DFT results

1. orthorhombic Ca3AsN: strained cells' stresses (r²SCAN+rVV10) longitudinal (P-wave) modulus fed into AMSET 134 GPa
2. CaIr2Al10 in Cmcm: DFT (r2SCAN) current spin polarisation (positive for majority spin) 0.00 %, minimum plasma energy ħω_p over all directions 2.35 eV, maximum directional plasma frequency ω_p,max 2.77 eV, resistivity scaling figure of merit ρ_0 × λ 41.7 10⁻¹⁶ Ω m², product of bulk resistivity and mean free path along the most favourable axis 37.4 10⁻¹⁶ Ω m², ρλ along the worst axis 45.0 10⁻¹⁶ Ω m²